compound  case  functional  Q_Bader(F), q = +1 [e]  Q_Bader(F), q = -1 [e]
zinc-blende ZnS  fluorine interstitial (Fᵢ)  r²SCAN  -0.65  -0.82